DFT-r2SCAN gives Ca1 F6 Sn1 (R-3) a volume of 17.2 Å³/atom.

DFT-r2SCAN gives Li2Al4O7 (C2/m) a formation energy of -3.02 eV/atom.

DFT-r2SCAN gives Ni2 Sb2 Sr1 (I4/mmm) a formation energy of -0.56 eV/atom.

DFT-HSE06 gives Tl2HfF6 (P-3m1) a formation energy of -3.05 eV/atom.

DFT-r2SCAN gives Bi2 Cl13 Mn2 Tl3 (P1) (remark: the magnetic order is undecided) a magnetic moment of 0.00 μB/atom.

DFT-HSE06 gives Cl2 F2 Ge1 (P-43m) a calculated least direct gap of 5.59 eV.

DFT-r2SCAN predicts that B1 Pt6 Rh3 (R3m) has a magnetic moment of 0.00 μB/atom.

DFT-HSE06 predicts that Ca2 Hf3 O13 Ta2 (P-1) has a calculated least direct gap of 5.11 eV.

r2SCAN+U predicts that trirutile cobalt tantalate has a bulk modulus of 207 GPa.

DFT-PBE gives ordered Cs0.75Li0.25Au (I-43m) a magnetic moment of 0.00 μB/atom.

DFT-r2SCAN gives Na2Nb3SbO11 (C2/m) (no spin) a volume of 11.7 Å³/atom.

r2SCAN+rVV10 gives Rb2AsTe3 (P-1) a mass that the first step takes up as O2 of 4.1 %.